Calculated properties

With rev-vdW-DF2, we obtain for Rh(C2H4)2(acac) adsorbed on Rh(211) precovered with 5.6 Al per nm² (1.78 nm² cell, acac: acetylacetonate) (remark: it may split as it lands) a shortest adsorbate-to-substrate Rh–Al bond distance of 2.70 angstrom, a shortest Rh(adsorbate)–Rh(surface) bond length of 2.76 angstrom, a shortest adsorbate-to-substrate O–Al bond distance of 1.81 angstrom, a longest Rh–C bond in the adsorbed species of 2.15 angstrom, a longest C–C bond in the adsorbed species of 1.49 angstrom and a longest C–O bond in the adsorbed species of 1.33 angstrom.